Calculated properties

When Na2 S4 Sn1 Zn1 (I4̄) is calculated with DFT (r2SCAN), the electronic permittivity by r2SCAN is 4.33.

When interstitial Se in Hf2TiN3 (I4/mmm) is calculated with DFT (r2SCAN) (remark: with the framework broken), the binding energy of one added Se atom is -7.26 eV.

When the (010) surface of Ag2 S2 Sn1 Te1 (Imm2) is calculated with HSE06, as a correction to r²SCAN+rVV10, the ionisation energy by HSE06 is 5.68 eV and the electron affinity by HSE06 is 4.74 eV.

When Mo1 N2 Zr1 (Pnma) is calculated with DFT (r2SCAN), the energy of the cheapest swap of two unlike atoms is 2.32 eV.

When the (11-1) surface of K2(NO2)(NO3) (P1) is calculated with DFT (r2SCAN), the surface energy is 0.13 J/m2.

When Ag1 Cd1 In1 Se3 (Cm) is calculated with hybrid DFT (HSE06), the complexity factor of the holes in HSE06 is 3.4, the hole mass in HSE06, in the lightest direction is 0.21 mₑ, the hole mass in HSE06, in the heaviest direction is 43.49 mₑ, the least vertical distance from the holes' band to the next, near its edge, in HSE06 is 0.26 eV, the assured complexity factor of the holes in HSE06 is 2.9 and the assured density-of-states mass of the holes in HSE06 is 0.95 mₑ.

When N2 Sr1 Zr1 (R3̄m) is calculated with DD-r²SCANH with spin-orbit coupling, the excess of the least direct gap over the band gap by DD-r2SCANH is 0.53 eV.

When Au3SnBi2 (Cmcm) is calculated with r²SCAN+rVV10, the shear modulus is 20 GPa and the Young's modulus is 57 GPa.